Computed values

Formula  Case  Functional  Remark  Result
(110)-oriented silicon with hydrogen surface termination outside the reaction site  band of the antisymmetric Si-H stretch of SiH3 bonded to Si (2 modes per cell) at the reacting site before the step Si2H5* → SiH* + SiH4(g) (at two bonded surface atoms (Si-Si2H5 and Si-H)), cell area 1.3 nm²  r2SCAN+rVV10  -  bond length averaged over the stretching bonds 1.485 Å; longitudinal interatomic force constant (Cartesian IFC) of the bond 16.7 eV/Å²
AlN(10-10), with one NH2 on each top Al and one H on each top N  band of the N-H stretch of weakly hydrogen-bonded NH bonded to three Al (one mode per cell) at the reacting site after the step N-H* + SiMe3(NMe2) → N-SiMe3* + HNMe2, 0.9 nm² cell  rev-vdW-DF2  the product may have lower forms  bond length averaged over the stretching bonds 1.034 Å
hydroxylated (-111) face of monoclinic-phase HfO2 with singly coordinated OH at 2.3 nm⁻² and bridging OH at 2.3 nm⁻²  band of the symmetric C-H stretch of CH3 bonded to Si (3 modes per cell) at the reacting site after the step O-H* + SiMe3(NMe2) → O-SiMe3* + HNMe2, cell area 1.3 nm²  DFT (PBEsol)  the product may have lower forms  bond length averaged over the stretching bonds 1.105 Å
β-Si3N4(0001) with surface densities of 6.0 nm⁻² for NH2 and 6.0 nm⁻² for NH  band of the free N-H stretch of weakly hydrogen-bonded NH2 bonded to Si (one mode per cell) at the reacting site after the step N-HfCl3* + NH3 → N-HfCl2(NH2)* + HCl (earlier: HfCl4 binds at N-H and loses Cl as HCl), cell area 1.5 nm²  r2SCAN+rVV10  the product may have lower forms  bond length averaged over the stretching bonds 1.013 Å; longitudinal interatomic force constant (Cartesian IFC) of the bond 41.5 eV/Å²
α-cristobalite SiO2(101) with 4.9 single silanols per nm²  band of the O-H stretch of hydrogen-bonded OH bonded to Si (the higher in wavenumber of 2 such; one mode per cell) at the reacting site after the step O-H* + HfCp(NMe2)3 → O-Hf(C5H5)(NMe2)2* + HNMe2, 1.6 nm² cell  DFT (PBEsol)  the product may have lower forms  bond length averaged over the stretching bonds 1.005 Å
surface-hydroxylated α-Al2O3(0001) with bridge-bonded OH at an areal density of 15.3 nm⁻²  band of the O-H stretch of weakly hydrogen-bonded OH bonded to two Al (the higher in wavenumber of 2 such; 2 modes per cell) at the reacting site after the step O-H* + MoOCl4 → O-MoOCl3* + HCl, cell area 1.4 nm²  rev-vdW-DF2  the product may have lower forms  bond length averaged over the stretching bonds 0.977 Å